{"formula": "NbN on nitride planes Al·Al·Al·Al·Al·Al on GaN at −0.5% strain, In in channel plane 4", "xc": "DFT-PBEsol", "remark": "planes in order from the GaN", "buckling of the flattest nitride plane [Å]": 0.57, "depth of the two-dimensional electron system (2DES) [Å]": 7.77}